Computed values

formula; space group; case; functional; DOS near EF (about ±0.2 eV) [states/eV per atom]; E_strained − E_unstrained [meV/atom]; average in-plane normal stress (+ tensile, − compressive) [GPa]
Ti2CuAg3; P-6m2; (11-20) in-plane biaxial strain of +1.5%; HSE06; 0.579; 4.238; 2.607